Calculated properties

formula, space group, functional, volume-normalized absorption cross section of a small nanosphere in water (400–700 nm) [μm²/μm³], volume-normalized absorption cross section of a small nanosphere in water (700–1350 nm) [μm²/μm³]
Au2 Ga1 Sb1, R3m, r2SCAN, 11, 2.4
Au1 Ge1 P3 Si1, Cm, r2SCAN, 6.0, 1.4
LaMgAgIn, F-43m, r2SCAN, 17, 4.4
La3Cd2As6, C2/m, r2SCAN, 11, 8.3
Ag8 S2 Se1, C2/m, r2SCAN, 17, 6.7
ScPd8Bi2, C2/m, r2SCAN, 14, 4.6
YB2C2, P4/mbm, r2SCAN, 24, 15
Cr1 Ir2 Ti3, P4/mmm, r2SCAN, 9.6, 3.7
Mo6 Nb1 Ti1, Amm2, r2SCAN, 11, 3.6
Au1 Ca2 In2 Pd3, P3m1, r2SCAN, 33, 4.3
Rh4 Sn1 Zr3, Pm, r2SCAN, 11, 5.4
Ag3 Ga2 Sr2, Cmcm, r2SCAN, 23, 6.4